Computed values

| Formula | Space group | Case | Theory | low-frequency dielectric constant |
|---|---|---|---|---|
| K₂CsAsO₄ | I4̄2m, tetragonal | at 2.5 GPa | r2SCAN+D4 | 8.2 |
| ZnSiN2 | I-42d | -2% biaxial strain in the (110) plane | r2SCAN | 8.9 |
| Cd₃MgS₄ | P3m1, trigonal | [0001] axis strained by +3%, remaining dimensions unchanged | r2SCAN | 8.5 |
| Mg7HgO8 | Cmmm | - | PBEsol | 15.9 |